First-principles data

crystal	space group	system	method	remark	result
Au	Fm-3m	free-standing 0.71 nm thick (111) film, 3 atomic layers, with 6.8 F atoms/nm² adsorbed in an ordered layer on the top face	r²SCAN	-	adsorption height of F relative to the highest film atom 1.56 angstrom; shortest F–Au adsorbate–substrate distance 2.21 angstrom
amorphous Ga-Zn oxide (Ga:Zn = 2:1)	-	O atom (bonded to 3 Ga at 1.86 to 1.93 Å), defect-free, quenched sample 4	HSE06 on r²SCAN geometries	such values missed their lab check; a learned potential made the glass	¹⁷O quadrupolar coupling constant C_Q 6.05 MHz
single Rh-for-Co substitution 4.3 Å under the mixed Co–Si termination of CoSi(100)	-	-	BEEF-vdW on rescaled rev-vdW-DF2 geometries	the same calculation in rev-vdW-DF2 missed its lab check on pure metals; the clean slab may be magnetic	substitution energy of Rh for Co relative to solid Rh and ferromagnetic bulk Co -0.05 eV
acac adsorbed on Al/Cu-terminated θ-CuAl2(101)	-	acac: acetylacetonate	rev-vdW-DF2	-	shortest O-Al distance (adsorbate O, surface Al) 1.85 angstrom; longest C–C bond in the adsorbed species 1.49 angstrom; maximum C-O bond length within the adsorbate 1.31 angstrom